Calculated properties

- In3Rh4Ni (#229): GGA-PBEsol volume 15.2 Å³/atom
- (0 0 1) Mn4AsPo2 surface (#139), non-spin-polarized: r²SCAN work function 4.02 eV
- HfGa2O3 (#14): r²SCAN energy of formation -2.44 eV/atom
- VTi2Ca3N6 (#11): r²SCAN energy of formation -1.53 eV/atom
- C30H10O2N10S12 (#2): HSE06+D3 calculated least direct gap 1.09 eV, density 1.87 g/cm³, energy above competing phases 303 meV/atom
- LuFe3CoB (P6/mmm): r²SCAN largest atomic moment 2.46 μB, magnetisation 0.00 T, size of the spin polarisation at Fermi level 0.00 %, lead of parallel spins over the best other order -5 meV per magnetic atom
- MnInO5As (#2): r2SCAN+U+rVV10 volume 12.7 Å³/atom
- Fe7O8 (#2): r2SCAN+U energy of formation -1.47 eV/atom
- SnAlFe2 (#129): r²SCAN (remark: the magnetic order is undecided) largest atomic moment 2.64 μB, magnetisation 0.87 T, size of the spin polarisation at Fermi level 10 %, lead of parallel spins over the best other order 0.0 meV per magnetic atom
- Al3B7O12N2 (#156): r²SCAN density 3.27 g/cm³, energy above competing phases 90 meV/atom, cohesive energy 6.63 eV/atom
- TlAuZr (#129): r²SCAN density 12.35 g/cm³, energy above competing phases 145 meV/atom, cohesive energy 3.99 eV/atom, states at Fermi level 0.32 per eV per atom
- TbCrMo5S8 (P1): r²SCAN volume 18.4 Å³/atom
- AgMg3Sb3 (#156): r2SCAN+rVV10 density 5.16 g/cm³, energy above competing phases 35 meV/atom, cohesive energy 2.75 eV/atom, states at Fermi level 0.13 per eV per atom
- PbF2 (#92): r²SCAN net moment 0.00 μB/atom
- Ba7Gd6NiTe12 (R-3): r²SCAN volume 38.0 Å³/atom
- WCo2B (Cmcm): r²SCAN net moment 0.00 μB/atom